Computed values

Sr2ZrNb4O9 [No. 123] was studied in r2SCAN, from the Fermi surface, where its average plasma frequency ωp equals 2.17 eV.
Within phonons at Γ and the response to a field (r2SCAN+rVV10), orthorhombic magnesium germanium nitride [No. 33] is found to have a static dielectric constant εs (AMSET input) of 8.6 and an effective polar optical phonon energy ħω_po of 94 meV.
Within r²SCAN, Sn3Se4 [Pbam] is found to have a rigidity modulus of 13 GPa and a Young's modulus of 33 GPa.
Ti4V3Mn5 [No. 38] was studied in r²SCAN, where its ΔHf equals -0.14 eV per atom.
Within r2SCAN+rVV10, In4PbBi3 [No. 140] is found to have a rigidity modulus of 12 GPa and a Young's modulus of 32 GPa.
Within r2SCAN+rVV10, LiCuIn2Se4 [I-4] is found to have a ρ_calc of 5.13 g/cc, an E_compound − E_competing phases of 5 meV atom⁻¹ and an E_coh of 3.51 eV per atom.
Within r2SCAN, for the best-conducting or the mean polarisation, PrCu2Si2 [No. 139] (remark: above a zero of ε1 at 1.11 eV that is too damped to count) is found to have an energy of the lowest-lying plasmon mode for the most conducting or the mean polarization of 15.48 eV.
a (10-12)-oriented Hf6CN2 surface [No. 162] was studied in r²SCAN, where its surface energy per unit area equals 2.12 J/m².